Cu3Al (Imm2) by SOGGA → density of states within about 0.2 eV of the Fermi level 0.291 states/eV per atom, mean Fermi velocity 8.848 10⁵ m/s